## Sc2RuSn (P4/mmm, #123)
MACE-MPA-0 (machine-learned potential) results
remark: without LO-TO splitting
highest optical phonon frequency at Γ: 234 1/cm

## NbPt3Al2 (P4/mmm, #123)
MACE-MPA-0 (machine-learned potential) results
remark: without LO-TO splitting
highest optical phonon frequency at Γ: 306 1/cm

## ordered Cd0.25Zn0.75O (I-42m, #121)
SevenNet-l3i5 (machine-learned potential) results
remark: without LO-TO splitting
highest optical phonon frequency at Γ: 508 1/cm

## TaNbMoMn (P4mm)
PET-OMat-S (machine-learned potential) results
remark: without LO-TO splitting
highest optical phonon frequency at Γ: 262 1/cm

## TiNbO4 (Pmma, #51)
MACE-MPA-0 (machine-learned potential) results
remark: without LO-TO splitting
highest optical phonon frequency at Γ: 643 1/cm

## Ta2WMoC4 (P3m1, #156)
DFT (PBEsol) results
remark: without LO-TO splitting
highest optical phonon frequency at Γ: 732 1/cm

## LaY2Sc2 (P4/mbm, #127)
DFT (PBEsol) results
remark: without LO-TO splitting
highest optical phonon frequency at Γ: 232 1/cm

## Ag2SbTe2Se (Cmc2_1, #36)
PET-OMat-S (machine-learned potential) results
remark: without LO-TO splitting
highest optical phonon frequency at Γ: 186 1/cm

## WRuB4 (P-6m2, #187)
PET-MAD-S 1.6 (machine-learned potential) results
remark: without LO-TO splitting
highest optical phonon frequency at Γ: 760 1/cm

## Ti4CP2N (P-3m1)
DFT (PBEsol) results
remark: without LO-TO splitting
highest optical phonon frequency at Γ: 602 1/cm

## IrBi2 (C2/m, #12)
r2SCAN meta-GGA results
remark: without LO-TO splitting
highest optical phonon frequency at Γ: 170 1/cm

## BaSr3Pd (I4mm, #107)
DFT (PBEsol) results
remark: without LO-TO splitting
highest optical phonon frequency at Γ: 135 1/cm